Relaxed structures from a DFT study of interstitial O near the interface of SiO2 on 4H-SiC(11-20)

They can include metastable forms and reference structures, such as a clean host or a free molecule. Learned potentials proposed many of the starting structures, and made any amorphous part.

A periodic cell (C80H4O58Si106, charge -2), relaxed in r2SCAN:
248
Lattice="10.6618 0 0 0 10.0772 0 0.455 0.5969 26.1351" pbc="T T T"
C 8.101 2.091 0.526
Si 2.81 0.136 0.628
C 2.83 2.055 0.587
C 6.423 9.498 0.639
Si 8.123 0.193 0.724
Si 4.574 5.165 0.715
C 4.559 7.056 0.676
C 10.056 7.205 0.736
Si 6.349 7.602 0.671
Si 1.023 2.614 0.763
Si 6.332 2.707 0.768
C 0.939 4.513 0.775
C 6.343 4.579 0.812
Si 9.926 5.336 0.777
C 1.091 9.496 0.761
Si 1.181 7.652 0.888
Si 9.025 2.713 2.135
Si 5.455 0.132 2.175
Si 0.132 0.158 2.227
Si 3.7 2.651 2.186
C 3.69 4.535 2.239
C 7.279 7.091 2.226
Si 9.056 7.756 2.234
C 3.681 9.6 2.201
C 9.022 9.643 2.236
C 0.126 2.042 2.263
C 5.465 2.022 2.259
C 9.034 4.606 2.263
Si 1.917 5.147 2.287
Si 7.255 5.207 2.306
Si 3.726 7.695 2.258
C 1.988 7.018 2.373
C 2.799 2.047 3.74
C 8.139 2.076 3.719
C 6.365 9.603 3.732
Si 2.808 0.154 3.753
Si 8.136 0.182 3.765
Si 1.017 2.668 3.797
Si 6.356 2.669 3.785
C 1.024 4.55 3.817
C 6.356 4.56 3.811
Si 4.584 5.186 3.784
Si 9.916 5.2 3.805
C 4.619 7.086 3.78
C 9.923 7.103 3.783
Si 1.044 7.707 3.827
Si 6.388 7.718 3.772
C 1.034 9.597 3.765
Si 0.141 0.159 5.314
Si 5.473 0.157 5.293
C 0.135 2.051 5.325
C 5.47 2.051 5.314
Si 3.69 2.674 5.297
Si 9.023 2.685 5.295
C 3.694 4.564 5.317
C 9.026 4.572 5.326
Si 1.92 5.194 5.345
Si 7.249 5.198 5.34
C 1.93 7.09 5.349
C 7.262 7.095 5.312
Si 3.709 7.714 5.317
Si 9.033 7.724 5.322
C 3.697 9.604 5.292
C 9.022 9.616 5.301
Si 2.808 0.162 6.841
Si 8.137 0.167 6.848
C 2.802 2.057 6.832
C 8.133 2.061 6.834
C 4.594 7.094 6.844
C 1.03 9.611 6.848
C 6.361 9.609 6.832
Si 1.024 2.682 6.869
Si 6.356 2.681 6.861
C 1.031 4.57 6.874
C 6.36 4.57 6.866
Si 4.586 5.199 6.863
Si 9.916 5.204 6.866
C 9.923 7.101 6.854
Si 1.038 7.721 6.878
Si 6.37 7.72 6.854
C 5.466 2.06 8.391
C 10.795 2.066 8.402
Si 3.688 2.684 8.383
Si 9.019 2.69 8.392
C 3.697 4.573 8.392
C 9.028 4.577 8.384
Si 1.921 5.206 8.423
Si 7.253 5.204 8.409
C 1.929 7.102 8.402
C 7.26 7.1 8.384
Si 3.705 7.722 8.386
Si 9.036 7.726 8.401
C 3.695 9.611 8.369
C 9.024 9.616 8.378
Si 5.472 10.242 8.385
Si 10.8 10.248 8.398
C 2.792 2.062 9.9
C 8.127 2.065 9.919
Si 6.352 2.689 9.948
C 6.365 4.577 9.939
Si 4.588 5.205 9.944
Si 9.918 5.207 9.936
C 4.601 7.098 9.902
C 9.933 7.104 9.924
Si 1.04 7.732 9.948
Si 6.38 7.724 9.933
C 1.024 9.625 9.927
C 6.359 9.615 9.914
Si 2.801 10.246 9.915
Si 8.136 10.248 9.929
Si 1.017 2.697 9.96
C 1.034 4.583 9.955
Si 3.673 2.693 11.442
C 9.05 4.588 11.445
C 7.293 7.103 11.45
Si 3.713 7.718 11.44
C 3.691 9.61 11.433
C 9.026 9.618 11.448
C 5.446 2.069 11.477
C 10.78 2.094 11.503
Si 9.005 2.706 11.475
C 3.686 4.574 11.465
Si 1.919 5.223 11.52
Si 7.27 5.201 11.495
C 1.936 7.117 11.47
Si 9.068 7.729 11.487
Si 5.458 10.254 11.46
Si 10.793 10.271 11.482
C 2.737 2.057 12.909
C 4.661 7.044 12.9
C 8.08 2.028 12.979
Si 6.34 2.704 13.041
C 6.35 4.58 13.024
Si 4.592 5.166 13.022
C 9.966 7.12 13.021
Si 6.409 7.732 12.979
Si 1.075 7.765 13.037
C 1.01 9.645 13.005
C 6.332 9.624 12.975
Si 8.104 10.225 12.992
Si 2.778 10.257 12.962
Si 1.016 2.757 13.07
C 1.081 4.65 13.106
Si 9.923 5.227 13.058
Si 3.566 2.618 14.443
Si 8.959 2.8 14.416
C 8.95 4.584 14.394
Si 3.858 7.71 14.387
C 3.762 9.559 14.41
Si 7.319 5.283 14.531
C 7.286 7.161 14.528
C 9.01 9.555 14.47
Si 10.699 10.27 14.513
C 5.356 2.052 14.562
C 10.713 2.084 14.555
C 3.721 4.521 14.607
C 2.08 7.273 14.551
Si 9.066 7.679 14.583
Si 5.48 10.235 14.558
Si 1.99 5.378 14.682
H 8.518 9.952 15.367
H 2.862 2.11 15.631
O 4.747 7.3 15.726
O 3.107 9.637 15.712
O 6.205 9.476 15.827
O 0.362 2.539 15.929
O 5.477 2.699 15.877
O 6.399 5.036 15.882
O 9.801 7.019 15.909
O 0.603 9.586 15.872
O 8.469 2.374 15.951
Si 4.976 4.287 16.015
O 1.133 5.164 16.035
Si 6.294 7.822 15.971
Si 1.859 8.566 15.978
Si 10.501 5.818 16.807
Si 9.706 2.951 16.864
O 9.589 4.526 17.213
O 6.897 7.469 17.437
O 1.963 7.914 17.384
O 4.303 4.535 17.459
O 10.94 6.427 18.209
O 9.757 2.182 18.272
Si 1.39 7.487 18.921
Si 7.018 8.097 18.939
Si 4.408 4.162 19.023
O 8.392 8.957 19.01
O 5.605 8.862 19.147
O 4.082 2.597 19.245
O 0.458 8.825 19.281
O 3.078 7.709 19.406
O 5.945 4.388 19.475
O 3.463 10.223 19.675
Si 9.309 2.152 19.811
O 3.412 5.036 19.916
Si 4.143 8.781 19.872
Si 9.721 9.214 19.937
O 7.742 2.514 19.981
Si 3.263 1.615 20.219
O 7.179 7.059 20.173
O 1.709 2.042 20.256
O 9.637 0.69 20.359
O 1.237 6.572 20.363
Si 6.844 3.684 20.618
O 10.124 3.166 20.774
Si 2.346 5.637 20.995
O 7.75 4.818 21.313
Si 0.938 2.926 21.363
O 9.618 8.481 21.375
O 4.489 8.523 21.452
Si 7.219 6.308 21.596
O 1.629 4.339 21.664
O 3.728 1.706 21.773
O 5.881 3.135 21.779
O 3.142 6.343 22.233
O 5.736 6.313 22.243
Si 4.442 7.262 22.446
Si 4.992 2.139 22.649
O 0.963 2.162 22.826
O 8.182 6.926 22.751
Si 8.98 8.327 22.817
O 5.857 0.843 23.03
O 7.941 9.497 23.215
Si 7.158 0.615 23.947
O 8.05 1.979 23.941
O 4.526 2.861 24.017
O 4.483 7.851 23.96
O 10.148 8.278 23.956
O 10.036 3.72 24.061
Si 0.848 3.055 24.164
O 2.21 3.948 24.366
O 7.593 4.527 24.441
Si 8.634 3.258 24.739
Si 3.643 3.625 25.111
Si 3.982 8.326 25.393
Si 10.313 8.962 25.398
O 6.463 10.463 25.423
O 4.319 5.057 25.534
Si 7.775 5.77 25.496
O 7.455 7.395 25.476
O 0.985 9.93 25.53
O 3.877 9.965 25.494
O 9.163 10.097 25.544
O 0.744 2.411 25.659
H 6.012 2.87 25.741
O 9.385 5.634 25.674
O 2.489 7.72 25.712
H 1.92 5.504 26.038

A periodic cell (C80H4O58Si106), relaxed in r2SCAN:
248
Lattice="10.6618 0 0 0 10.0772 0 0.455 0.5969 26.1351" pbc="T T T"
C 8.115 2.129 0.522
Si 2.828 0.186 0.624
C 2.85 2.106 0.573
Si 8.137 0.231 0.729
Si 1.042 2.659 0.742
Si 4.598 5.209 0.727
C 4.579 7.095 0.699
C 10.068 7.248 0.709
Si 6.367 7.636 0.662
C 6.437 9.537 0.659
Si 6.344 2.741 0.76
C 0.954 4.558 0.791
C 6.36 4.609 0.826
Si 9.945 5.375 0.778
C 1.109 9.539 0.76
Si 1.195 7.693 0.879
Si 9.039 2.747 2.124
Si 0.145 0.193 2.22
Si 5.468 0.161 2.183
C 0.139 2.076 2.247
Si 3.713 2.685 2.174
C 3.703 4.569 2.246
C 7.294 7.124 2.225
Si 9.069 7.789 2.217
C 3.693 9.636 2.207
C 9.038 9.674 2.239
C 5.478 2.051 2.254
C 9.048 4.639 2.27
Si 1.93 5.182 2.291
Si 7.272 5.24 2.309
Si 3.738 7.731 2.264
C 1.998 7.053 2.374
Si 2.816 0.183 3.748
C 2.809 2.074 3.737
C 8.151 2.103 3.717
C 6.376 9.628 3.741
Si 8.146 0.208 3.758
Si 1.028 2.695 3.782
Si 6.367 2.696 3.774
C 1.034 4.576 3.825
C 6.366 4.586 3.817
Si 4.594 5.213 3.783
Si 9.929 5.227 3.805
C 4.629 7.113 3.79
C 9.934 7.129 3.778
Si 1.052 7.735 3.821
Si 6.398 7.745 3.764
C 1.044 9.625 3.766
Si 0.148 0.179 5.303
Si 5.479 0.177 5.285
C 0.142 2.07 5.321
C 5.477 2.071 5.311
Si 3.698 2.694 5.285
Si 9.031 2.704 5.284
C 3.702 4.583 5.324
C 9.034 4.591 5.339
Si 1.927 5.213 5.342
Si 7.258 5.218 5.336
C 7.27 7.113 5.314
Si 3.714 7.735 5.312
Si 9.04 7.744 5.308
C 3.703 9.624 5.297
C 9.03 9.635 5.302
C 1.937 7.109 5.353
Si 2.81 0.175 6.832
Si 8.14 0.179 6.832
C 2.806 2.069 6.831
C 8.138 2.074 6.832
Si 6.36 2.694 6.845
Si 6.372 7.734 6.841
C 6.364 9.622 6.834
Si 1.029 2.693 6.855
C 1.035 4.582 6.885
C 6.366 4.583 6.873
Si 4.591 5.213 6.857
Si 9.923 5.217 6.87
C 4.598 7.107 6.851
C 9.927 7.112 6.853
Si 1.042 7.734 6.869
C 1.033 9.623 6.851
C 5.466 2.067 8.384
C 10.796 2.07 8.401
Si 3.689 2.689 8.368
Si 9.022 2.693 8.374
C 3.699 4.578 8.4
C 9.031 4.581 8.417
Si 1.924 5.212 8.416
Si 7.255 5.212 8.402
C 1.929 7.107 8.409
C 7.261 7.106 8.383
Si 3.705 7.729 8.377
Si 9.035 7.731 8.379
C 3.694 9.617 8.377
C 9.025 9.62 8.375
Si 5.47 10.249 8.368
Si 10.801 10.252 8.383
C 2.789 2.059 9.899
C 8.125 2.067 9.911
Si 1.018 2.69 9.942
Si 6.347 2.688 9.922
C 6.368 4.577 9.947
Si 4.588 5.206 9.934
C 4.597 7.099 9.908
C 9.931 7.099 9.916
Si 1.04 7.729 9.937
Si 6.372 7.728 9.91
C 1.02 9.621 9.931
C 6.353 9.617 9.91
Si 2.797 10.243 9.91
Si 8.13 10.245 9.901
C 1.034 4.578 9.973
Si 9.924 5.209 9.953
Si 3.663 2.68 11.426
Si 9.007 2.686 11.44
C 7.284 7.1 11.443
Si 3.709 7.713 11.433
Si 9.056 7.722 11.438
C 9.017 9.609 11.434
Si 5.443 10.246 11.437
C 5.435 2.064 11.455
C 10.775 2.08 11.504
C 3.692 4.562 11.475
C 9.039 4.573 11.529
Si 1.928 5.214 11.511
Si 7.258 5.209 11.48
C 1.933 7.104 11.48
C 3.679 9.602 11.454
Si 10.789 10.253 11.466
C 2.731 2.036 12.912
C 8.048 2.011 12.924
C 4.648 7.035 12.911
Si 6.383 7.732 12.95
Si 8.077 10.204 12.942
Si 6.308 2.684 12.997
C 6.37 4.57 13.028
Si 4.59 5.159 13.015
C 9.956 7.104 12.984
Si 1.083 7.744 13.034
C 1.001 9.617 13.007
C 6.306 9.616 12.964
Si 2.766 10.234 12.985
Si 1.019 2.724 13.05
C 1.087 4.625 13.132
Si 9.971 5.231 13.061
Si 3.572 2.593 14.43
Si 8.918 2.596 14.367
Si 3.859 7.697 14.407
C 8.992 9.578 14.43
C 5.363 2.036 14.515
C 10.706 2.031 14.539
C 8.91 4.495 14.544
Si 7.201 5.312 14.537
C 7.271 7.165 14.513
Si 9.019 7.739 14.453
C 3.725 9.538 14.472
Si 5.453 10.229 14.543
Si 10.713 10.21 14.508
C 3.742 4.492 14.603
C 2.08 7.233 14.576
Si 2.045 5.346 14.667
H 8.482 9.914 15.34
H 2.906 2.076 15.641
O 9.858 7.1 15.716
O 4.765 7.296 15.735
O 5.576 2.689 15.799
O 3.109 9.525 15.819
O 6.215 9.506 15.799
O 8.443 2.225 15.922
O 0.346 2.477 15.939
O 6.384 5.054 15.92
O 0.603 9.526 15.879
Si 4.984 4.23 16.017
O 1.148 5.139 16.024
Si 6.294 7.864 15.977
Si 1.836 8.475 16.041
O 9.364 4.581 16.074
Si 10.436 5.838 16.502
Si 9.65 2.962 16.716
O 4.294 4.365 17.435
O 6.951 7.579 17.417
O 1.739 7.715 17.458
O 10.411 6.132 18.052
O 9.646 3.159 18.26
Si 0.768 7.26 18.721
Si 6.908 8.257 18.915
Si 4.55 3.924 18.979
O 4.224 2.339 19.149
O 10.602 8.573 19.086
O 5.489 8.987 19.056
O 8.106 9.33 19.075
O 6.127 4.129 19.291
O 9.978 0.97 19.544
O 3.564 7.29 19.75
Si 9.478 2.473 19.757
Si 9.538 9.526 19.802
O 3.224 10.021 19.772
O 3.663 4.839 19.897
O 1.323 6.52 19.997
O 7.157 7.14 20.042
Si 4.19 8.721 20.014
Si 3.286 1.506 20.182
O 1.841 2.217 20.193
O 7.933 2.487 20.199
Si 6.923 3.677 20.626
Si 2.734 5.954 20.679
O 10.316 3.344 20.786
O 7.771 4.915 21.203
Si 1.198 3.234 21.296
O 9.553 9.269 21.392
O 1.851 4.659 21.471
Si 7.323 6.431 21.487
O 4.71 8.733 21.564
O 3.812 1.648 21.705
O 5.886 3.221 21.755
O 3.3 6.524 22.134
O 5.937 6.495 22.302
O 8.488 7.105 22.384
Si 4.599 7.402 22.482
Si 4.993 2.204 22.621
O 1.17 2.436 22.745
Si 9.021 8.579 22.746
O 5.872 0.949 23.065
O 7.824 9.467 23.341
O 8.094 2.007 23.94
O 10.198 8.453 23.868
Si 7.141 0.685 23.996
O 4.464 2.947 23.951
O 10.051 3.765 24.022
O 4.571 7.895 24.018
Si 0.901 3.2 24.132
O 2.218 4.135 24.41
O 7.618 4.571 24.431
Si 8.666 3.3 24.729
Si 3.652 3.715 25.095
Si 4.008 8.369 25.42
Si 10.34 9.028 25.366
O 4.367 5.116 25.536
Si 7.79 5.793 25.512
O 7.472 7.415 25.471
O 1.009 9.989 25.53
O 3.901 10.006 25.504
O 6.459 10.575 25.478
O 0.789 2.487 25.605
O 9.177 10.142 25.55
H 6.015 2.937 25.725
O 9.402 5.651 25.683
O 2.511 7.763 25.712
H 1.935 5.558 26.059

A periodic cell (C80H4O58Si106, charge +1, net moment 1 μB), relaxed in r2SCAN:
248
Lattice="10.6618 0 0 0 10.0772 0 0.455 0.5969 26.1351" pbc="T T T"
C 8.112 2.134 0.519
Si 2.84 0.209 0.616
C 2.85 2.118 0.569
C 6.439 9.539 0.648
Si 8.138 0.241 0.728
Si 1.041 2.66 0.729
Si 4.595 5.213 0.719
C 4.574 7.101 0.692
C 10.06 7.247 0.71
Si 6.365 7.637 0.657
C 1.104 9.553 0.737
Si 6.339 2.745 0.752
C 0.95 4.561 0.787
C 6.357 4.613 0.819
Si 9.936 5.367 0.776
Si 1.182 7.668 0.884
Si 9.032 2.744 2.12
Si 0.135 0.187 2.245
Si 5.471 0.165 2.179
C 0.141 2.07 2.239
C 5.476 2.055 2.249
Si 3.712 2.691 2.172
C 3.701 4.576 2.242
C 7.29 7.123 2.223
Si 9.059 7.786 2.225
C 3.69 9.639 2.2
C 9.036 9.673 2.239
C 9.047 4.636 2.268
Si 1.926 5.18 2.288
Si 7.265 5.238 2.305
Si 3.741 7.736 2.259
C 1.998 7.062 2.375
Si 2.821 0.186 3.749
C 2.81 2.077 3.735
C 8.151 2.101 3.715
C 6.374 9.628 3.737
Si 8.142 0.209 3.765
Si 1.031 2.693 3.781
Si 6.365 2.697 3.772
C 1.033 4.577 3.822
C 6.365 4.586 3.814
Si 4.592 5.215 3.783
Si 9.925 5.224 3.807
C 4.626 7.115 3.786
C 9.932 7.127 3.776
Si 1.05 7.733 3.83
Si 6.396 7.744 3.766
C 1.047 9.623 3.766
Si 0.147 0.18 5.311
Si 5.479 0.178 5.288
C 0.143 2.07 5.318
C 5.478 2.07 5.309
Si 3.699 2.695 5.286
Si 9.031 2.705 5.284
C 3.703 4.584 5.322
C 9.034 4.59 5.338
Si 1.928 5.212 5.345
Si 7.256 5.218 5.337
C 7.268 7.113 5.312
Si 3.715 7.735 5.314
Si 9.038 7.741 5.312
C 3.704 9.624 5.295
C 9.03 9.633 5.3
C 1.937 7.108 5.354
Si 2.812 0.175 6.835
Si 8.14 0.179 6.837
C 2.808 2.069 6.829
C 8.139 2.073 6.831
Si 6.361 2.695 6.845
C 4.598 7.108 6.849
Si 6.373 7.734 6.843
C 1.035 9.622 6.85
C 6.365 9.622 6.832
Si 1.032 2.694 6.857
C 1.036 4.581 6.883
C 6.367 4.582 6.872
Si 4.591 5.213 6.858
Si 9.923 5.216 6.872
C 9.928 7.111 6.852
Si 1.042 7.733 6.873
C 5.468 2.066 8.384
C 10.798 2.069 8.4
Si 3.69 2.69 8.369
Si 9.024 2.694 8.375
C 3.7 4.577 8.399
C 9.032 4.581 8.417
Si 1.925 5.212 8.418
Si 7.256 5.212 8.403
C 1.93 7.106 8.409
C 7.262 7.106 8.383
Si 3.706 7.728 8.38
Si 9.036 7.73 8.382
C 3.696 9.617 8.377
C 9.027 9.619 8.374
Si 5.471 10.249 8.37
Si 10.802 10.252 8.387
C 2.79 2.059 9.898
C 8.127 2.066 9.911
Si 1.02 2.691 9.943
Si 6.35 2.689 9.921
C 6.37 4.576 9.947
Si 4.59 5.207 9.935
C 4.599 7.099 9.908
C 9.933 7.099 9.916
Si 1.042 7.729 9.94
Si 6.373 7.726 9.912
C 1.022 9.62 9.931
C 6.356 9.616 9.91
Si 2.799 10.243 9.912
Si 8.132 10.244 9.904
C 1.036 4.578 9.973
Si 9.926 5.209 9.955
Si 3.664 2.681 11.424
Si 9.009 2.687 11.441
C 7.286 7.099 11.444
Si 3.711 7.712 11.436
Si 9.059 7.721 11.44
C 9.02 9.608 11.435
Si 5.445 10.244 11.438
C 5.435 2.062 11.455
C 10.777 2.08 11.505
C 3.694 4.562 11.475
C 9.041 4.572 11.53
Si 1.93 5.215 11.513
Si 7.261 5.208 11.481
C 1.935 7.104 11.481
C 3.682 9.602 11.455
Si 10.791 10.253 11.469
C 2.734 2.036 12.911
C 8.047 2.009 12.927
C 4.651 7.036 12.913
Si 8.081 10.202 12.945
Si 6.309 2.685 12.99
C 6.371 4.567 13.03
Si 4.593 5.16 13.014
C 9.959 7.104 12.985
Si 1.086 7.745 13.037
Si 6.388 7.729 12.953
C 1.004 9.618 13.008
C 6.31 9.613 12.965
Si 2.768 10.234 12.986
Si 1.019 2.726 13.052
C 1.091 4.626 13.132
Si 9.974 5.232 13.064
Si 3.566 2.599 14.429
Si 8.92 2.597 14.369
Si 3.866 7.695 14.413
C 8.995 9.578 14.432
C 5.363 2.031 14.529
C 10.709 2.031 14.54
C 8.916 4.495 14.546
Si 7.207 5.309 14.539
C 7.275 7.162 14.516
Si 9.023 7.738 14.458
C 3.727 9.543 14.479
Si 5.467 10.221 14.547
Si 10.716 10.211 14.511
C 3.745 4.492 14.603
C 2.085 7.238 14.578
Si 2.047 5.348 14.668
H 8.486 9.915 15.342
H 2.907 2.077 15.642
O 9.865 7.1 15.718
O 4.769 7.293 15.739
O 5.586 2.685 15.79
O 3.114 9.528 15.819
O 6.222 9.5 15.804
O 8.444 2.224 15.921
O 0.347 2.478 15.938
O 6.389 5.042 15.92
O 0.608 9.53 15.881
Si 4.983 4.235 16.018
O 1.152 5.141 16.024
Si 6.301 7.858 15.985
Si 1.839 8.477 16.049
O 9.367 4.581 16.073
Si 10.439 5.837 16.506
Si 9.651 2.961 16.718
O 4.29 4.351 17.433
O 6.957 7.57 17.422
O 1.744 7.716 17.462
O 10.417 6.129 18.055
O 9.643 3.16 18.261
Si 0.768 7.261 18.726
Si 6.909 8.255 18.918
Si 4.547 3.917 18.981
O 10.599 8.573 19.081
O 5.486 8.98 19.05
O 8.102 9.332 19.077
O 4.226 2.332 19.15
O 6.123 4.132 19.291
O 9.977 0.971 19.545
Si 9.473 2.473 19.758
O 3.566 7.283 19.751
Si 9.537 9.527 19.798
O 3.22 10.015 19.769
O 3.653 4.833 19.892
O 1.322 6.528 20.006
Si 4.189 8.717 20.01
O 7.159 7.143 20.051
Si 3.282 1.499 20.177
O 1.838 2.215 20.187
O 7.929 2.486 20.201
Si 6.921 3.678 20.624
Si 2.733 5.952 20.678
O 10.312 3.343 20.787
O 7.769 4.913 21.208
Si 1.195 3.233 21.287
O 9.554 9.269 21.391
O 1.848 4.658 21.472
Si 7.325 6.43 21.492
O 4.711 8.73 21.56
O 3.803 1.643 21.703
O 5.881 3.223 21.755
O 3.303 6.517 22.135
O 5.942 6.497 22.315
O 8.49 7.101 22.394
Si 4.6 7.399 22.476
Si 4.987 2.202 22.61
O 1.169 2.435 22.741
Si 9.023 8.578 22.739
O 5.868 0.947 23.057
O 7.836 9.467 23.355
O 8.092 2.005 23.941
O 4.46 2.94 23.95
O 10.205 8.453 23.869
Si 7.136 0.687 23.984
O 10.05 3.772 24.023
O 4.562 7.899 24.014
Si 0.901 3.205 24.119
O 2.214 4.144 24.41
O 7.614 4.572 24.427
Si 8.663 3.303 24.717
Si 3.652 3.723 25.08
Si 4.006 8.376 25.412
Si 10.319 9.007 25.368
O 4.364 5.123 25.529
Si 7.786 5.797 25.502
O 7.474 7.421 25.468
O 3.889 10.014 25.5
O 6.459 10.575 25.472
O 0.793 2.483 25.593
O 1.009 9.997 25.559
O 9.207 10.162 25.556
H 6.012 2.935 25.718
O 9.399 5.66 25.678
O 2.498 7.782 25.708
H 1.929 5.557 26.052

A periodic cell (C80H4O58Si106, charge -2), relaxed in r2SCAN:
248
Lattice="10.6618 0 0 0 10.0772 0 0.455 0.5969 26.1351" pbc="T T T"
C 2.823 2.125 0.529
C 8.098 2.13 0.51
Si 2.803 0.209 0.577
Si 1.005 2.748 0.601
C 6.414 9.531 0.639
Si 8.109 0.245 0.699
Si 4.609 5.223 0.729
Si 9.94 5.395 0.746
C 4.565 7.111 0.667
C 10.057 7.267 0.716
Si 6.356 7.641 0.673
C 1.087 9.557 0.733
Si 6.342 2.75 0.768
C 0.974 4.632 0.77
C 6.366 4.624 0.843
Si 1.185 7.711 0.866
Si 3.69 2.693 2.142
Si 9.037 2.752 2.084
Si 0.136 0.22 2.188
Si 5.45 0.176 2.16
C 0.142 2.103 2.165
C 3.7 4.581 2.24
C 9.053 4.647 2.248
C 7.291 7.128 2.233
Si 3.732 7.75 2.236
Si 9.062 7.803 2.214
C 3.676 9.652 2.179
C 9.024 9.688 2.217
C 5.461 2.063 2.26
Si 1.934 5.212 2.268
Si 7.278 5.245 2.309
C 1.997 7.082 2.363
Si 2.809 0.191 3.727
Si 8.14 0.216 3.742
C 2.802 2.081 3.72
C 8.149 2.109 3.702
Si 1.022 2.702 3.729
C 1.034 9.639 3.748
C 6.368 9.633 3.727
Si 6.361 2.698 3.769
C 1.036 4.585 3.799
C 6.367 4.588 3.816
Si 4.594 5.215 3.771
Si 9.931 5.231 3.782
C 4.625 7.119 3.771
C 9.931 7.135 3.773
Si 1.049 7.749 3.808
Si 6.395 7.749 3.76
Si 0.147 0.182 5.291
Si 5.478 0.175 5.279
C 0.144 2.073 5.29
C 5.477 2.068 5.311
Si 3.695 2.691 5.272
Si 9.031 2.702 5.268
C 3.703 4.582 5.313
C 9.037 4.59 5.318
Si 1.928 5.211 5.321
Si 7.259 5.215 5.329
C 1.935 7.11 5.34
C 7.269 7.112 5.311
Si 3.715 7.733 5.299
Si 9.04 7.742 5.305
C 3.7 9.623 5.284
C 9.027 9.634 5.293
Si 2.814 0.165 6.83
Si 8.145 0.17 6.833
C 2.811 2.06 6.823
C 8.144 2.066 6.826
Si 1.033 2.684 6.838
Si 6.364 2.683 6.847
Si 4.595 5.202 6.848
Si 9.927 5.207 6.85
C 4.6 7.099 6.841
C 9.93 7.105 6.849
Si 6.376 7.725 6.842
C 1.035 9.616 6.843
C 6.366 9.614 6.832
C 1.04 4.573 6.862
C 6.371 4.573 6.864
Si 1.045 7.726 6.863
C 5.477 2.05 8.39
C 0.146 2.053 8.391
Si 3.697 2.671 8.369
Si 9.031 2.676 8.374
C 3.708 4.561 8.388
C 9.04 4.566 8.386
Si 1.932 5.193 8.399
Si 7.263 5.194 8.394
C 1.935 7.091 8.402
C 7.267 7.091 8.382
Si 3.712 7.711 8.379
Si 9.043 7.716 8.387
C 3.7 9.6 8.379
C 9.031 9.606 8.38
Si 0.148 10.235 8.388
Si 5.478 10.232 8.379
C 2.808 2.034 9.902
C 8.14 2.041 9.916
Si 1.033 2.664 9.944
Si 6.362 2.662 9.938
C 1.049 4.553 9.942
C 6.379 4.552 9.932
Si 4.601 5.179 9.929
Si 9.935 5.184 9.922
C 4.607 7.074 9.906
C 9.939 7.081 9.924
Si 1.051 7.705 9.944
Si 6.384 7.703 9.921
C 1.031 9.597 9.936
C 6.363 9.594 9.923
Si 2.81 10.217 9.927
Si 8.142 10.222 9.923
Si 3.688 2.644 11.441
C 7.295 7.071 11.449
Si 3.723 7.677 11.447
C 5.465 2.031 11.482
C 10.796 2.043 11.505
Si 9.024 2.655 11.458
C 3.718 4.527 11.463
C 9.056 4.545 11.453
Si 1.951 5.174 11.487
Si 7.276 5.172 11.468
C 1.946 7.069 11.479
Si 9.07 7.699 11.471
C 3.696 9.568 11.473
C 9.025 9.586 11.462
Si 5.462 10.215 11.47
Si 10.803 10.219 11.489
C 2.761 1.988 12.918
C 4.659 6.996 12.919
C 8.105 2 12.981
Si 6.352 2.642 13.046
C 6.399 4.526 13.014
Si 4.615 5.113 13.021
Si 9.975 5.186 12.977
C 9.973 7.069 13.014
Si 6.398 7.692 12.973
C 1.018 9.568 13.025
C 6.322 9.584 13.003
Si 2.782 10.185 13.024
Si 8.106 10.18 13.005
Si 1.044 2.676 13.063
C 1.105 4.575 13.055
Si 1.097 7.693 13.055
Si 3.597 2.545 14.449
Si 9.002 2.675 14.424
Si 3.865 7.625 14.437
C 9.062 4.553 14.472
Si 7.308 5.239 14.5
C 7.282 7.1 14.508
Si 9.038 7.641 14.549
C 3.724 9.465 14.533
C 9.014 9.501 14.488
Si 10.734 10.142 14.549
C 5.384 1.98 14.573
C 10.746 1.969 14.573
C 3.753 4.438 14.593
Si 2.021 5.264 14.626
C 2.087 7.144 14.593
Si 5.464 10.16 14.612
H 8.518 9.874 15.393
H 2.889 2.013 15.628
O 4.787 7.189 15.741
O 6.47 4.914 15.848
O 0.974 4.977 15.835
O 6.227 9.39 15.848
O 8.461 2.268 15.925
O 5.475 2.619 15.889
Si 10.031 5.234 15.931
O 9.722 6.847 15.862
O 0.598 9.374 15.893
O 3.091 9.386 15.876
O 0.355 2.378 15.969
Si 5.007 4.221 16.037
Si 6.319 7.739 16.004
Si 1.813 8.303 16.108
Si 9.691 2.707 16.924
O 9.604 4.326 17.215
O 4.356 4.588 17.411
O 6.992 7.365 17.424
O 1.698 7.517 17.515
O 9.693 1.872 18.256
Si 6.965 8.001 18.948
O 5.513 8.675 18.976
Si 4.514 4.614 19.066
O 8.233 9.014 19.067
Si 1.505 7.783 19.161
O 10.852 8.746 19.154
O 6.133 4.379 19.339
O 3.955 3.111 19.42
O 2.807 8.633 19.504
O 3.951 5.92 19.677
O 4.265 0.587 19.8
Si 9.349 2.082 19.831
Si 4.28 9.063 19.941
O 7.823 2.513 19.994
Si 9.563 9.199 19.994
O 1.826 1.768 20.2
O 7.164 7.044 20.221
Si 3.448 1.876 20.277
O 1.191 6.654 20.288
O 9.62 0.652 20.488
O 10.306 3.19 20.466
Si 6.897 3.697 20.569
O 2.021 4.27 20.844
Si 1.123 2.946 21.088
O 7.763 4.821 21.346
O 9.548 8.393 21.384
O 4.568 8.537 21.437
Si 1.755 5.713 21.542
Si 7.149 6.273 21.648
O 5.94 3.106 21.707
O 3.672 1.959 21.888
O 5.646 6.251 22.247
O 2.973 6.52 22.256
Si 4.383 7.255 22.402
Si 5.029 2.224 22.676
O 1.046 2.585 22.652
O 0.77 5.26 22.773
O 8.073 6.935 22.815
Si 8.908 8.314 22.85
O 5.779 0.836 23.011
O 7.893 9.517 23.193
Si 0.822 3.795 23.755
O 9.813 3.771 23.825
Si 7.076 0.612 23.935
O 4.479 7.881 23.921
O 7.914 1.992 23.962
O 10.112 8.319 23.95
O 4.727 2.957 24.075
O 2.428 4.179 24.226
O 7.495 4.557 24.486
Si 8.579 3.282 24.671
Si 3.714 3.724 25.054
O 0.715 2.958 25.373
Si 3.989 8.369 25.353
Si 10.302 9.033 25.376
O 6.413 10.423 25.421
O 4.407 5.13 25.55
Si 7.777 5.798 25.501
O 7.471 7.431 25.495
O 0.94 10.05 25.52
O 3.866 10.008 25.465
O 9.123 10.131 25.523
O 9.394 5.657 25.654
O 2.486 7.789 25.69
H 6.008 2.886 25.773
H 1.952 5.617 26.025
